DFT results

gas-phase negative ion formation via e⁻ + TaCl4I → TaCl4⁻ + I; PBE0-D3(BJ)//ωB97X-D3(BJ) (remark: not checked against measurements; includes a large, rough spin-orbit shift; a ground state's spin is unsure); thermochemical reaction threshold ΔE(0 K): 0.42 eV
the gas-phase dissociative electron attachment e⁻ + AlCpH2 → AlH2⁻ + Cp; B2GP-PLYP-D3(BJ)//ωB97X-D3(BJ) (remark: not checked against measurements); thermochemical reaction threshold ΔE(0 K): 2.45 eV
gas-phase DI channel e⁻ + TeO2F → 2e⁻ + TeOF⁺ + O; PBE0-D3(BJ)//ωB97X-D3(BJ) (remark: not checked against measurements); thermochemical reaction threshold ΔE(0 K): 11.99 eV
gas-phase dissociative electron attachment e⁻ + B(OEt) → B⁻ + OEt; r2SCAN-D4//ωB97X-D3(BJ) (remark: not checked against measurements; a structure keeps a stray imaginary mode); thermochemical reaction threshold ΔE(0 K): 5.45 eV